Computed values

1. α′-Ag3In: GGA-PBEsol N(E) within ~0.4 eV of EF 0.294 states/eV per atom
2. LaMn2 (space group Fd-3m): PET-OMat-S (machine-learned potential) (remark: not the ground state) G_VRH 35.05 GPa, Young's modulus (Voigt–Reuss–Hill average) 82.58 GPa, single-crystal elastic constant C11 91.65 GPa, single-crystal elastic constant C12 18.29 GPa, single-crystal elastic constant C44 34.00 GPa, highest Gamma-point phonon wavenumber of the calculated cell 177.0 cm^-1
3. AlCoNiRu (space group P4/nmm), periodic 1/1 multilayer: LDA magnetization M 0.38 μB/atom
4. CeIrSi (space group I41md): GGA-PBEsol enthalpy of formation -0.88 eV per atom